DFT results

A Ga atom (bonded to 4 O at 1.81 to 1.90 Å) (the 2nd highest in coupling of 3 such) in amorphous Ga-Zn-O with Ga:Zn = 1:1 (quenched structure 3, no defects) was studied in r2SCAN with semicore states (remark: such values missed their lab check; a learned potential made the glass; the sign means little, as η is near 1), where its quadrupole coupling C_Q of ⁷¹Ga equals 16.8 MHz.
the copper iodide CuI (F-43m, cubic) (under (111)[-1-12] shear, all other stress components relaxed) was studied in DFT (PBEsol), where its true shear stress (at 21% shear strain) equals 3.17 GPa, its true shear stress (at 24.5% shear strain) equals 3.75 GPa, its true shear stress (at 28% shear strain) equals 4.27 GPa, its true shear stress (at 31.5% shear strain) equals 4.63 GPa, its true shear stress (at 32.7% shear strain) equals 4.66 GPa and its true shear stress (at 35% shear strain) equals 4.56 GPa.
A Sb atom (in Br2Sb; bonded to 2 Br, and to O of the surface) of the adsorbed product of the step O-H* + SbBr3 → O-SbBr2* + HBr on (101) surface of α-cristobalite SiO2 with a single-silanol density of 4.9 nm⁻² (areal coverage of 0.61 per square nanometer) was studied in PBEsol ΔSCF on r2SCAN+rVV10 geometries (remark: its lab check passed, but had no case like this; its calibration, in a metal, may not carry over; the product may have lower forms; less sure, as electrons probably drifted into a level that the hole pulls down), where its core-level Sb 3d5/2 binding energy (from the vacuum level of the adsorbate-free surface, calibrated to one measured line) equals 536.37 eV.
The band of the Si-B stretch of BH2 bonded to Ge and Si (one mode per cell) at the reacting site after the step BH3(g) → BH2* + H* (at the two atoms of one dimer (bare Si and bare Ge)) on Si(001)-(2×1) slab with the remaining surface sites passivated by hydrogen (2.4 nm² surface cell) was studied in r2SCAN+rVV10 (remark: other bonds also changed, which the equation doesn't show; the product may have lower forms), where its harmonic wavenumber equals 487 cm-1 and its harmonic wavenumber with D in place of H equals 463 cm-1.
Within RPBE//rev-vdW-DF2, COOH on acac-precovered Ir(211) (1.6 acac/nm²) (1.82 nm² cell, acac: acetylacetonate) (remark: the same calculation in rev-vdW-DF2 missed its lab check on clean surfaces; the layer has a lower arrangement that the search missed; the search may have missed a lower arrangement of the layer) is found to have a formation energy (against H2O(g), CH4(g) and H2(g)) of 1.27 eV.
Within HSE06 on r2SCAN+rVV10 geometries, monoclinic (P21/c) HfO2 with uncompensated vacancies on 3.12% of the O sites (clamped to the polar phase's (111) plane at +2% biaxial strain, in its own lowest orientation, Hf32O62 cell) (remark: not checked against measurements) is found to have an energy relative to the polar Pca21 film of 4.5 meV per formula unit.
Within r2SCAN+rVV10, the etch step *AlF + *N + HF(g) + HF(g) → *AlF-F + *N-H + HF(g) (HF splitting its H-F bond over AlF and N, with a second HF as the proton's relay) on AlN(0001), with three F for every four top Al atoms (at a site with one N that starts bonded to Al at 1.91, Al at 1.93, Al at 1.94 and Al at 1.95 Å, 1.00 nm² cell) (remark: one edge is a state of the slab's back; the polar slab has an unscreened field) is found to have a highest occupied level of the slab (before the step, relative to vacuum) of -8.38 eV and a lowest unoccupied level of the slab (before the step, relative to vacuum) of -4.91 eV.
the wet-chemical oxidation of silicon by an aqueous HF/H2O2 mixture as modeled at the Si-Si bond of the SiH(OH)2-SiH3 cluster (3 more explicit waters, c(etchant) = 1 mol/L, etchant preassembled, oxidation in multiple steps) was studied in LC-ωPBE-D3(BJ)/SMD//B3LYP-D4 (remark: this method missed its lab check; the change with temperature is unreliable), where its log10 of the Eyring rate per bond in s⁻¹ (80 °C, 1 mol/L of preassociated etchant) equals -4.7.
Ni at the B position in BN (F-43m, cubic) (total magnetization (μB): 2 for q = -1, 1 for q = -2) was studied in DD-r2SCAN + one-dimensional multiphonon theory with HSE06 coupling (remark: such values missed their lab check badly, and real capture can be far faster), where its direct multiphonon capture cross-section at 300 K (electron capture at charge -1) equals 3.2e-18 cm².
the aluminum antimonide AlSb (F-43m, cubic) (under (111)[11-2] shear, all other stress components relaxed) was studied in DFT (PBEsol) (remark: not checked against measurements), where its engineering shear strain at the peak stress equals 24.5 %.
Within r2SCAN with spin–orbit coupling + Boltzmann transport with a constant mean free path, intermetallic YMg2Cu9 (P63/mmc, hexagonal) (DFT-r2SCAN optimised crystal structure) (remark: not checked against measurements) is found to have a transverse orbital magnetoresistance Δρ/ρ (averaged over three axes, with field times mean free path at 100 T nm) of 11 %, a transverse orbital magnetoresistance Δρ/ρ (averaged over three axes, with field times mean free path at 1000 T nm) of 180 %, a longitudinal orbital magnetoresistance Δρ/ρ (averaged over three axes, with field times mean free path at 100 T nm) of 5.1 % and a longitudinal orbital magnetoresistance Δρ/ρ (averaged over three axes, with field times mean free path at 1000 T nm) of 51 %.
Ga-O bond breaking by H2O2(aq), without O-O scission, in Ga2O3 modeled as a Ga(OH)2(H2O)-OGa(OH)2(H2O) cluster (extra explicit waters: 3, etchant: 1 M, path: new group binds to the metal first) was studied in ωB97M-V/C-PCM//B3LYP-D4 (remark: this method missed its lab check; includes the metal's uptake of water; the metal may hold too few waters; forms with a further bridge, which can be much lower, were left out), where its Gibbs energy of the first intermediate relative to the separated reactants (with the bond whole and a new group other than water on the metal, 25 °C) equals -6.8 kJ/mol.
One CO2 molecule in GeS2 (amorphous) (lowest-energy interstitial site of one cell, centre 2.73 Å from the nearest pristine host atom, shortest contact with the host O···S 2.97 Å) was studied in PBE0-D3(BJ) on r2SCAN+rVV10 geometries (remark: not checked against measurements; a learned potential made the glass), where its solution energy (from the free gas, negative if bound) equals -0.28 eV.
Within DFT (r2SCAN), an O atom (bonded to 3 Ga; 3.60 Å from the defect) at an O vacancy holding one H (charge +1; as H on metal; the missing O was bonded to 2 Ga and 1 Zn; nearest metals Ga at 1.8 Å, Ga at 2.2 Å, Zn at 2.4 Å, Ga at 2.9 Å and Ga at 3.1 Å) in amorphous Ga-Zn-O with Ga:Zn = 5:1 (remark: not checked against measurements; a learned potential made the glass; without the cell's charged background, about 0.2 eV higher per unit of positive charge; with the core hole its sign may differ) is found to have an initial-state O 1s binding-energy shift (relative to its element's mean in the defect-free film) of -0.03 eV and an initial-state O 1s binding-energy shift (relative to the same atom without the defect) of 0.07 eV.
Within rev-vdW-DF2//r2SCAN+rVV10, the ligand transfer F* + AlCl(CH3)2 → CH3* + AlFCl(CH3), which hands CH3 to a top Al atom (originally bonded to 2 O and 2 F; already with 1 CH3 in place of as many F) on fluorinated α-Al2O3(0001) with 10.2×10¹⁴ F/cm² (1.37 nm² supercell) (remark: not checked against measurements; the starting surface has a lower form) is found to have an adsorption energy before reaction (negative if bound) of -1.47 eV and a reaction energy (from the separated reactants to the adsorbed products, before desorption) of -0.13 eV.
Within DFT (PBEsol), S-for-anion substituted Pca21 Hf0.5Zr0.5O2, 1.56% of the anion sites (cell relaxed to zero stress, single Hf16Zr16O63S SQS, all units switched together via the tetragonal structure) (remark: the same calculation in r2SCAN+rVV10 missed its lab check; real films switch at far lower fields) is found to have an intrinsic coercive field from the path's steepest slope (forward) of 14.1 MV/cm and an intrinsic coercive field from the path's steepest slope (backward) of 13.9 MV/cm.
Within ωB97X-D3(BJ), gaseous AsH2(NiPr2)⁺ (doublet, cation of: (diisopropylamino)arsine) (remark: the ion is at best metastable) is found to have a Hirshfeld charge on the As atom of 0.34 e, a Hirshfeld charge on each lone H on the central As of 0.03 e, a Hirshfeld charge on the diisopropylamido ligand of 0.60 e, a Hirshfeld spin population on the As atom of 0.12, a Hirshfeld spin population on each lone H on the central As of 0.04 and a Hirshfeld spin population on the diisopropylamido ligand of 0.83.
an O vacancy with added N near the interface of amorphous HfO2 on amorphous InGa3Zn2O8 (2.5 Å into the amorphous InGa3Zn2O8 from interface 1) was studied in hybrid DFT (HSE06) (remark: one site in one model; includes a wider rearrangement of the stack; a lower structure may be missing; its depth differs with its charge; not checked against measurements), where its binding energy (positive if bound) relative to a free N atom (Fermi level at the VBM of amorphous InGa3Zn2O8) equals 8.37 eV.
the acid dissociation [Fe(C6H4O2)(H2O)4] ⇌ [Fe(C6H4O2)(OH)(H2O)2]⁻ + H2O + H⁺ in aqueous solution (ligand, in any protonation state: catecholate) was studied in ωB97M-V/C-PCM//B3LYP-D4 with no outer waters and a literature proton hydration energy (remark: the same calculation in ωB97M-V/SMD missed its lab check), where its pKa at 25 °C equals 10.6.
Within harmonic transition-state theory on optB88-vdW//rev-vdW-DF2, the I-elimination step cyclo[C(CH2CH3)(SiI2)CHCHCHCH]* → cyclo[C(CH2CH3)(SiI)CHCHCHCH]* + I* on a CoSi2(110) slab with Co/Si termination (remark: the same calculation in rev-vdW-DF2 missed its lab check on barriers) is found to have a log10 of the forward rate constant in s⁻¹ (200 °C) of 13.0, a log10 of the forward rate constant in s⁻¹ (300 °C) of 13.1, a log10 of the forward rate constant in s⁻¹ (400 °C) of 13.1 and a log10 of the backward rate constant in s⁻¹ (300 °C, per site at unit coverages) of 8.9.
the product complex (PC) for the ligand exchange ReCl5(g) + BH3(g) → ReHCl4(g) + BH2Cl(g) (total spin 1) was studied in r2SCAN-D4//ωB97X-D3(BJ) (remark: not checked against measurements; strong spin-orbit coupling is left out), where its enthalpy at 298 K relative to the separated reactants equals -110.7 kJ/mol.
polar o-ZrO2 co-doped on the cation sublattice with Al (6.25%) and Ta (6.25%) (in-plane lattice fixed to the polar phase's (001) plane at +2% biaxial strain, most stable orientation of this phase, one Zr28Al2Ta2O64 special quasirandom structure) was studied in DFT (PBEsol) (remark: not checked against measurements), where its energy relative to the monoclinic film equals 65.7 meV per formula unit.
Within DFT (PBEsol), HfO2 + 12.5 at.% La (cation basis), orthorhombic Pbca, antipolar, with 3.12% of O sites empty to balance the dopant charge (in-plane lattice fixed to the polar phase's (111) plane at 0% biaxial strain, most stable orientation of this phase, one Hf28La4O62 special quasirandom structure) (remark: not checked against measurements) is found to have a shortest edge of the pseudocubic cell of 5.059 Å, a middle edge of the pseudocubic cell of 5.150 Å and a longest edge of the pseudocubic cell of 5.265 Å.
O_i defect in amorphous In-Ga-Zn oxide, cation ratio In:Ga:Zn = 1:2:1 (at a site where it rests at charge 0 as a peroxide ion, with O bonded to In at 2.11 Å, Zn at 2.11 Å, and O bonded to Ga at 1.85 Å, In at 2.32 Å) was studied in HSE06 (relaxed in HSE06) (remark: a learned potential made the glass; not checked against measurements, and a related check on crystals missed; one site in one model), where its transition level below conduction band (0/-1) equals 1.24 eV, its transition level above valence band (0/-1) equals 1.68 eV and its transition level above valence band (-1/-2) equals 1.38 eV.